First-principles data

formula & symmetry & method & remark & heat of formation [eV per atom] \\
\hline
AlAgCu2 & P4mm & MACE-MPA-0 (machine-learned potential) & - & -0.1 \\
ZrSi2C3 & Imm2 & vdW-DF2 & doubtful: it includes the strain energy of another functional's geometry & -0.1 \\
Li$_2$HgSiS$_2$Se$_2$ & C2 & HSE & - & -0.9 \\
In$_3$AlP$_3$As & Cm & HSE & doubtful: it includes the strain energy of another functional's geometry & -0.4 \\
SrScSn & P4/nmm & PET-OMAD-S (machine-learned potential) & - & -0.6 \\
LaRuCoB$_2$ & I$\bar{4}$m2 & r2SCAN+rVV10 & - & -0.5 \\
Cs$_3$TlF$_4$ & R3m & rev-vdW-DF2 & doubtful: it includes the strain energy of another functional's geometry & -2.6 \\
Ti$_3$Ir$_2$NiAl$_3$ & P$\bar{6}$2m & optB88-vdW & - & -0.8 \\
NbRuRhAl & P4mm & OFR2 & - & -0.6 \\
HfTi$_4$ZrN$_6$ & P4/mmm & HSE & doubtful: it includes the strain energy of another functional's geometry & -1.8 \\
Sr6SnSiO2 & Fm-3m & MACE-MPA-0 (machine-learned potential) & - & -1.5 \\
Bi$_2$OS$_2$ & Cmc2$_1$ & LDA & - & -0.8 \\
Ge4SnSSe4 & R3m & r²SCAN & doubtful: it relaxed to a cell whose proportions differ from the given one's by over 8% & -0.2 \\
Cd$_3$Zn$_2$Se$_3$STe & Cm & optB88-vdW & doubtful: it includes the strain energy of another functional's geometry & -0.6 \\
MgCd$_2$SeTe$_2$ & P3m1 & r²SCAN & doubtful: it includes the strain energy of another functional's geometry & -0.8 \\
ordered ScP$_{0.25}$Sb$_{0.75}$ & Cmmm & GGA-PBEsol & - & -1.1 \\